Computed values

ordered Cs0.5Rb0.5Cl0.75Br0.25 (Pmm2), under +0.8% of biaxial strain in the (100) plane ({110} on the underlying tetragonal axes) / PBE / lattice parameter along the a axis: 5.834 Å / b: 5.921 Å / cell length c: 8.395 Å